According to HSE06 hybrid DFT, Mg on Ga's site with added H near the interface of amorphous Al2O3 on amorphous InGaZnO4 (2.3 Å into the amorphous InGaZnO4 from interface 1) (remark: one site in one model; includes a wider rearrangement of the stack; not checked against measurements) has a binding energy (positive if bound) relative to interstitial H 4.7 Å into the amorphous InGaZnO4 (Fermi level at the VBM of amorphous InGaZnO4) of -0.10 eV, a binding energy (positive if bound) relative to interstitial H 4.7 Å into the amorphous InGaZnO4 (Fermi level at mid-gap of amorphous InGaZnO4) of -0.05 eV and a binding energy (positive if bound) relative to interstitial H 4.7 Å into the amorphous InGaZnO4 (Fermi level at the CBM of amorphous InGaZnO4) of 0.54 eV.